{"formula": "product complex of the vapor-phase ligand redistribution TaF5 + SiH2Cl2 → TaClF4 + SiH2ClF", "case": "spin singlet", "xc": "PW6B95-D3(BJ)//ωB97X-D3(BJ)", "remark": "not checked against measurements", "enthalpy at 298 K relative to the separated reactants [kJ/mol]": -49.0}
{"formula": "product complex of the vapor-phase ligand redistribution MoO2Cl2 + Al(C2H5)3 → MoO2(C2H5)Cl + Al(C2H5)2Cl", "case": "spin singlet", "xc": "ωB97M-V//ωB97X-D3(BJ)", "remark": "not checked against measurements", "enthalpy at 298 K relative to the separated reactants [kJ/mol]": -175.3}
{"formula": "complex formed between HfCl4 and Si(OCH3)(OSiH3)3 in the gas phase before they react to yield Hf(CH3O)Cl3 and SiCl(OSiH3)3", "case": "singlet; second reactant: a molecular model of a methoxy group; surface modeled: silica", "xc": "PBE0-D3(BJ)//ωB97X-D3(BJ)", "remark": "not checked against measurements", "enthalpy at 298 K relative to the separated reactants [kJ/mol]": -89.6}
{"formula": "the reactant complex of the gas-phase abstraction PtCl2(CO)2 + SiH3 → PtCl(CO)2 + SiH3Cl", "case": "doublet", "xc": "PW6B95-D3(BJ)//ωB97X-D3(BJ)", "remark": "not checked against measurements; strong spin-orbit coupling is left out", "enthalpy at 298 K relative to the separated reactants [kJ/mol]": -64.7}
{"formula": "product complex of the vapor-phase ligand redistribution RuF5 + SiH2Cl2 → RuClF4 + SiH2ClF", "case": "spin multiplicity 4", "xc": "PBE0-D3(BJ)//ωB97X-D3(BJ)", "remark": "not checked against measurements", "enthalpy at 298 K relative to the separated reactants [kJ/mol]": -130.4}
{"formula": "intermediate in the insertion reaction ZrCl4 + SiF2 → Zr(SiClF2)Cl3 in the gas phase", "case": "2S+1 = 1, both reactant-side and product-side bonds present", "xc": "PBE0-D3(BJ)//ωB97X-D3(BJ)", "remark": "not checked against measurements", "enthalpy at 298 K relative to the separated reactants [kJ/mol]": -40.5}
{"formula": "reactant complex of the gas-phase abstraction Ir(MeCp)(cod) + OH → Ir(cyclo[C(CH2)CHCHCHCH])(cod) + H2O", "case": "doublet; cod: 1,5-cyclooctadiene", "xc": "ωB97M-V//ωB97X-D3(BJ)", "remark": "not checked against measurements", "enthalpy at 298 K relative to the separated reactants [kJ/mol]": -57.6}
{"formula": "the reactant complex of the gas-phase protolysis MoO2I2 + HCOOH → MoO2(HCOO)I + HI", "case": "singlet", "xc": "PBE0-D3(BJ)//ωB97X-D3(BJ)", "remark": "not checked against measurements", "enthalpy at 298 K relative to the separated reactants [kJ/mol]": -43.0}